DFT results

According to DD-RSH-CAM, S vacancy in ZnInPS (R3m) (remark: further charges may be stable) has a (+2/0) CTL above the VBM of 0.77 eV and a (+2/0) CTL below the CBM of 1.18 eV.
At the PBE0 level, a vacancy of Hf next to interstitial H in monoclinic HfO2 (P21/c) shows a (-1/-3) CTL above the VBM of 2.17 eV.
At the PBE0 level, Sr at the Hf position paired with Ta at the Hf position (SrHf–TaHf) in HZO (Pc) (ordered mixed crystal) shows a (-1/-2) CTL above the VBM of 5.40 eV and a (-2/-3) CTL above the VBM of 5.68 eV.
At the DFT-HSE06 level, a Rb vacancy (VRb) in Rb2Na3ReO6 (rubidium sodium rhenium oxide) (C2/m) shows a (+3/+2) CTL above the VBM of 0.71 eV, a (+3/+2) CTL below the CBM of 2.84 eV, a (+2/+1) CTL above the VBM of 0.87 eV, a (+2/+1) CTL below the CBM of 2.67 eV, a (+1/-1) CTL above the VBM of 1.35 eV and a (+1/-1) CTL below the CBM of 2.19 eV.